DFT results

With r2SCAN+rVV10, we obtain for rhombohedral Li<sub>7</sub>Cu<sub>2</sub>N<sub>3</sub> [No. 166] a formation energy of -0.4 eV per atom.
Calculations on AuCu3-type YTl3 [Pm-3m] with the bands' velocities (r2SCAN, with PBEsol's spin-orbit correction) yield an intraband plasma energy at the r2SCAN level of 5.63 eV.
With r²SCAN, we obtain for monoclinic Ca<sub>2</sub>Zr<sub>3</sub>O<sub>8</sub> [No. 12] a density of 4.30 g cm⁻³, an E<sub>hull</sub> (compound itself excluded from the hull) of 59 meV/atom and an E<sub>coh</sub> per atom of 6.95 eV per atom.
With r²SCAN, we obtain for orthorhombic MgAlCrS<sub>4</sub> [No. 62] an I<sub>IR</sub> of the most intense line of 449 km/mol per formula unit, a total integrated infrared absorption intensity per unit volume of 22.48 km/mol per Å³, a strongest IR peak intensity normalized to the sum of all IR intensities of 15 % and a highest zone-centre vibrational wavenumber excluding the longitudinal-optical (LO) shift of 496 cm^-1.
Calculations on trigonal Mn<sub>4</sub>FeGe<sub>3</sub> [No. 162] with r2SCAN+DMFT at 600 K with a fixed double counting yield a light transmittance τ<sub>v</sub> (metal film, thickness 10 nm, DMFT) of 28 %, a band gap in the paramagnetic state (DMFT optics) of 0.0 eV, an optical spectral weight ratio SW_DMFT/SW_band (0.5 eV cutoff) of 90 %, a DMFT absorption coefficient at 5000 nm of 22.1 per μm, a DMFT reflectance at 5000 nm of 80 % and a share of incident solar energy absorbed by a flat surface in DMFT of 48.3 %.
Calculations on seligmannite (PbCuAsS<sub>3</sub>) with r2SCAN+rVV10 yield a modulus of rigidity of 19 GPa and a Young's modulus of 48 GPa.
With r²SCAN, we obtain for trigonal AlGeO<sub>3</sub> [No. 162] (remark: without LO-TO splitting) a top zone-centre optical mode of 821 cm^-1.
Calculations on tetragonal Ca<sub>4</sub>As<sub>2</sub>S [No. 122] with derived from AMSET without the carriers' screening of phonons (r2SCAN's bands fitted to HSE06's, with spin-orbit coupling), and from the phonons' Boltzmann equation (r2SCAN+rVV10) yield a figure of merit zT at 300 K and optimal hole doping, with κ<sub>l</sub> from first principles of 0.0327.
Calculations on orthorhombic ordered MgSe<sub>0.75</sub>S<sub>0.25</sub> [No. 25] (temperature: 300, mass of: Se, mass: 127.6) with Boltzmann equation in r2SCAN+rVV10, with Se's mass set to 127.6 yield a relative coherence contribution to the lattice thermal conductivity at 300 K (BTE, r2SCAN, one element's mass changed) of 0.69 %, a Γ<sub>4ph</sub>/Γ<sub>total</sub> of heat-carrying phonons at 300 K (r2SCAN, BTE, mass of one element changed) of 10.9 %, a κ-weighted median phonon MFP at 300 K with mass substitution on one element (Boltzmann transport, r2SCAN meta-GGA) of 90.5 nm, a lattice thermal conductivity along the a axis at 300 K from the Boltzmann transport equation in r2SCAN with the atomic mass of one element changed of 14.44 W m-1 K-1, a b-direction κ<sub>ph</sub> at 300 K from the Peierls–Boltzmann equation at the r²SCAN level, with one element assigned a different atomic mass of 10.69 W m-1 K-1 and a phonon thermal conductivity in the c direction at 300 K from the BTE with r2SCAN force constants and one element assigned a different mass of 10.16 W m-1 K-1.
Calculations on cubic Ni<sub>2</sub>FeO<sub>4</sub> [No. 227] with r2SCAN, for the best-conducting or the mean polarisation yield a lowest plasmon excitation energy (polarization-averaged or polarized along the best-conducting direction) of 1.12 eV.
Calculations on tetragonal Zn<sub>3</sub>BeTe<sub>4</sub> [No. 121] (temperature: 300) with Boltzmann equation in r2SCAN+rVV10 yield a Tr(κ<sub>L</sub>)/3 at 300 K from DFT (r2SCAN) and the Boltzmann transport equation of 15.77 W m-1 K-1, a lattice thermal conductivity along the least conductive direction at 300 K (BTE, r2SCAN) of 15.11 W m-1 K-1, a r2SCAN Boltzmann-transport lattice thermal conductivity anisotropy (highest/lowest direction) at 300 K of 1.07, an average relative linewidth ⟨Γ/ω⟩ at 300 K from the r2SCAN phonon Boltzmann equation of 0.69 % and a relative coherence contribution to the lattice thermal conductivity at 300 K (BTE, r2SCAN) of 0.57 %.
With r2SCAN, for the best-conducting or the mean polarisation, we obtain for orthorhombic La<sub>4</sub>GeTe<sub>3</sub> [No. 65] a lowest plasmon excitation energy (polarization-averaged or polarized along the best-conducting direction) of 1.15 eV.